crystal & symmetry & system & functional & remark & result \\
\hline
short-circuited TiN(111)/Al$_{0.67}$Sc$_{0.33}$N(0001)/TiN(111) capacitor with a wurtzite film and Ti-terminated electrodes & - & thickness 8 cation planes, minority-cation zigzag chains, B1 TiN at the film's in-plane lattice, abrupt single-domain model, top electrode's interfacial metal atoms all swapped for W, P pointing up, toward the top interface & PBEsol with a finer k-mesh on r²SCAN+rVV10 geometries & the same calculation in HSE06 missed its lab check; the electrode is strained by up to 5.6%; an electrode reconstructed & electron injection barrier at the electrode from which the polarization points away 0.51 eV; Schottky barrier for electrons Φ$_{Bn}$ (P toward the contact) 1.18 eV; Schottky barrier for holes Φ$_{Bp}$ (P away from the contact) 2.36 eV; Φ$_{p}$ (P pointing toward the interface) 1.69 eV \\
intermediate of the gas-phase ligand exchange Cu(acac)2 + SiCl4 → Cu(acac)Cl + SiCl3OC(CH3)(CHC(CH3)(O)) & - & doublet, with both the old and the new bonds; acac: acetylacetonate & ωB97M-V//ωB97X-D3(BJ) & not checked against measurements & ΔH_298 with respect to the isolated reactants 21.2 kJ mol⁻¹ \\
reaction Rh(C2H4)2(acac)* → Rh(CH3C(O)CHC(CH2)O)(C2H4)2* + H* on Rh(211) precovered with 7.3 CO per nm² & - & 1.78 nm² cell, acac: acetylacetonate & harmonic transition-state theory on RPBE//rev-vdW-DF2 & may be too fast, as any rise to the separated fragments isn't counted; the reactant is unbound in this method, so this means little & base-10 logarithm of the forward reaction rate constant in s⁻¹ at 200 °C -9.1; base-10 logarithm of the forward reaction rate constant in s⁻¹ at 300 °C -5.4; base-10 logarithm of the forward reaction rate constant in s⁻¹ at 400 °C -2.9 \\
rutile GeO2 & P42/mnm & Mn on Ge's site, charge 0, spin 3/2, about D2h symmetry, nucleus: O with 3 Ge at 1.88 to 1.91 Å, 3.93 Å from the atom with the most spin, mean of 8 alike & hybrid DFT (HSE06) & - & ¹⁷O principal hyperfine coupling constant (smallest in magnitude) -0.06 MHz; ¹⁷O HFC principal value A$_{ii}$ (second largest in magnitude) -0.09 MHz; ¹⁷O A-tensor eigenvalue of largest magnitude -0.79 MHz; core spin-polarisation contribution to A$_{iso}$(¹⁷O) 0.05 MHz \\
aqueous [Y(C6H4O2)(OH)(H2O)5] & - & dodecahedral, singlet, ligand bound by 2 phenolic O; ligand, in any protonation state: catecholate & ωB97M-V/SMD//B3LYP-D4 with 12 explicit outer waters & - & combined IAO charge of all outer-sphere H2O molecules -0.08 e \\
amorphous InGaO_x (In/Ga = 1/1) & - & Ga atom (bonded to 4 O; 2.56 Å from the defect) at interstitial H (charge -1; as a hydroxyl; nearest metals Ga at 2.3 Å, Ga at 2.6 Å, In at 2.6 Å, Ga at 2.6 Å and In at 2.7 Å) & HSE06 on r²SCAN geometries & such values missed their lab check; a learned potential made the glass; metals trap two of the electrons, and in HSE06 such forms are almost never as stable as charge +1; includes a lasting rearrangement of the glass & ⁷¹Ga NMR quadrupolar coupling parameter C_Q 20.5 MHz \\
interstitial H in amorphous In-Mg-O with an In/Mg atomic ratio of 5/1 & - & avg. over sites & HSE06 (relaxed in HSE06) + transition-state theory with r²SCAN prefactors & a learned potential made the glass; not checked against measurements & log10 of the intersite proton jump rate in Hz at 100 °C, lowest-barrier hop between O sites, charge state +1 5.8; log10 of the intersite proton jump rate in Hz at 250 °C, lowest-barrier hop between O sites, charge state +1 7.8 \\
2H-MoS$_{2}$ & P6$_{3}$/mmc & N$_{\mathrm{i}}$ defect & DD-RSH-CAM & a lower state may be missing; this method missed its lab check on levels & zero-phonon line for electron capture in charge state 0 0.71 eV; classical CC-diagram barrier to nonradiative electron trapping by a defect of charge 0 0.78 eV; vertical emission energy for radiative electron capture by the 0 state 0.60 eV \\
rock-salt TiC & Fm-3m & P on Ti's site & DFT-PBEsol & not checked against measurements & V$_{rel}$ -2.8 Å³; biaxial strain coefficient of the formation energy, (001) plane, tensile strain positive 73 meV/%; ∂E$_{form}$/∂ε for [100] uniaxial loading with free lateral relaxation, tensile strain positive 30 meV/% \\
α-quartz SiO$_{2}$ & P3$_{2}$21 & S$_{\mathrm{O}}$–H$_{\mathrm{i}}$ pair, total magnetic moment 1 μB for q = 0 and 0 μB for q = -1, metastable configuration at q = -1 & HISS & one charge is never the lowest (negative U); such values missed their lab check & reorganisation energy λ for q = 0, starting at the q = -1 equilibrium geometry 2.65 eV; reorganisation energy λ for q = -1, starting at the q = 0 equilibrium geometry 2.75 eV \\
C & Fd-3m & N on C's site next to Sn on C's site, charge 0, spin 1/2, about Cs symmetry, nucleus: C with 4 C at 1.53 to 1.54 Å, 3.72 Å from the atom with the most spin, mean of 2 alike & hybrid DFT (HSE06) & - & principal ¹³C hyperfine coupling constant of smallest magnitude 11.9 MHz; A(¹³C) principal value (second largest in magnitude) 12.1 MHz; ¹³C hyperfine tensor eigenvalue with the largest absolute value 15.8 MHz; core-polarization contribution to the ¹³C isotropic hyperfine coupling constant -0.78 MHz \\
gas-phase ligand exchange Pt(CH3)3Cp + GeH4 → PtH(CH3)2Cp + GeH3CH3 & - & - & ωB97M-V//ωB97X-D3(BJ) & not checked against measurements; part of the path wasn't followed, so the barrier may be higher & enthalpic barrier at 298 K from infinitely separated reactants along the singlet reaction path 158.6 kJ mol⁻¹ \\